DFT results

Task: estimate the r2SCAN result for Y4RhAu3 (P4/mmm).
Answer: orbital-resolved DOS at EF for Y 4d (eV⁻¹ per Y atom) 0.62, orbital-resolved DOS at EF for Rh 4d (eV⁻¹ per Rh atom) 0.43 and orbital-resolved DOS at EF for Au 5d (eV⁻¹ per Au atom) 0.087

Task: estimate the r²SCAN with spin–orbit coupling result for Cu2MnSnTeSe3 (#8).
Answer: magnetic anisotropy energy density 0.12 MJ/m³ and MCA energy 0.14 meV per magnetic atom

Task: estimate the r2SCAN result for Ba3Ir4Sn4 (I-43m).
Answer: elastic tensor component C11 146 GPa, elastic tensor component C12 66.3 GPa and elastic tensor component C44 43.5 GPa

Task: estimate the r2SCAN result for VCo2B4 (Immm).
Answer: g(EF) 0.30 per eV per atom